Calculated properties

- B2 NiAl: r2SCAN density of electronic states g(E) within roughly 0.2 eV on either side of the Fermi level 0.404 states/eV per atom, Fermi velocity averaged over the Fermi surface 7.158 10⁵ m/s